Computed values

formula & symmetry & functional & result \\
\hline
ScAgO$_{2}$ & P6$_{3}$/mmc & r2SCAN & rms displacement along one axis at 0 K (Ag) 0.044 Å; rms displacement along one axis at 0 K (Sc) 0.042 Å; rms displacement along one axis at 0 K (O) 0.053 Å \\
ZnMg$_{3}$O$_{4}$ & Pmmm & r2SCAN & rms displacement along one axis at 0 K (Mg) 0.047 Å; rms displacement along one axis at 0 K (Zn) 0.040 Å; rms displacement along one axis at 0 K (O) 0.052 Å \\
CaAlH$_{5}$ (calcium aluminum pentahydride) & P2$_{1}$/c & r2SCAN & rms displacement along one axis at 0 K (Ca) 0.054 Å; rms displacement along one axis at 0 K (Al) 0.054 Å; rms displacement along one axis at 0 K (H) 0.140 Å \\
BaY2Si2O7F2 & P-1 & r2SCAN & rms displacement along one axis at 0 K (Ba) 0.037 Å; rms displacement along one axis at 0 K (Y) 0.035 Å; rms displacement along one axis at 0 K (Si) 0.040 Å; rms displacement along one axis at 0 K (O) 0.056 Å; rms displacement along one axis at 0 K (F) 0.065 Å \\
Mn$_{3}$SiO$_{4}$F$_{2}$ & Pnma & r2SCAN+U & rms displacement along one axis at 0 K (Mn) 0.044 Å; rms displacement along one axis at 0 K (Si) 0.042 Å; rms displacement along one axis at 0 K (O) 0.057 Å; rms displacement along one axis at 0 K (F) 0.066 Å \\
Au$_{2}$BaP$_{4}$ & Fddd & r2SCAN & rms displacement along one axis at 0 K (Ba) 0.047 Å; rms displacement along one axis at 0 K (Au) 0.037 Å; rms displacement along one axis at 0 K (P) 0.052 Å \\
Ba3In2P4 & Pnnm & r2SCAN+rVV10 & rms displacement along one axis at 0 K (Ba) 0.041 Å; rms displacement along one axis at 0 K (In) 0.040 Å; rms displacement along one axis at 0 K (P) 0.053 Å \\
PdCu$_{2}$O$_{4}$ & P-1 & r2SCAN & rms displacement along one axis at 0 K (Cu) 0.040 Å; rms displacement along one axis at 0 K (Pd) 0.030 Å; rms displacement along one axis at 0 K (O) 0.053 Å \\
ThPtSn & F-43m & r2SCAN & rms displacement along one axis at 0 K (Th) 0.028 Å; rms displacement along one axis at 0 K (Pt) 0.034 Å; rms displacement along one axis at 0 K (Sn) 0.036 Å \\
CoScGe & Pnma & r2SCAN & rms displacement along one axis at 0 K (Sc) 0.044 Å; rms displacement along one axis at 0 K (Co) 0.041 Å; rms displacement along one axis at 0 K (Ge) 0.038 Å \\
AlNa$_{3}$P$_{2}$ & Ibam & r2SCAN & rms displacement along one axis at 0 K (Na) 0.078 Å; rms displacement along one axis at 0 K (Al) 0.053 Å; rms displacement along one axis at 0 K (P) 0.055 Å \\
NiYGe$_{2}$ & Cmcm & r2SCAN & rms displacement along one axis at 0 K (Y) 0.040 Å; rms displacement along one axis at 0 K (Ni) 0.043 Å; rms displacement along one axis at 0 K (Ge) 0.041 Å \\
Zn3Al2S6 & R3 & r2SCAN & rms displacement along one axis at 0 K (Zn) 0.048 Å; rms displacement along one axis at 0 K (Al) 0.052 Å; rms displacement along one axis at 0 K (S) 0.051 Å \\
Ti$_{3}$Cr$_{2}$Ca$_{3}$O$_{12}$ & Ia-3d & r2SCAN+U & rms displacement along one axis at 0 K (Ca) 0.048 Å; rms displacement along one axis at 0 K (Cr) 0.037 Å; rms displacement along one axis at 0 K (Ti) 0.038 Å; rms displacement along one axis at 0 K (O) 0.056 Å \\
Ta$_{3}$SiC & Cmcm & r2SCAN & rms displacement along one axis at 0 K (Ta) 0.027 Å; rms displacement along one axis at 0 K (Si) 0.042 Å; rms displacement along one axis at 0 K (C) 0.050 Å \\
PrBr3 & P63/m & r2SCAN+rVV10 & rms displacement along one axis at 0 K (Pr) 0.037 Å; rms displacement along one axis at 0 K (Br) 0.046 Å \\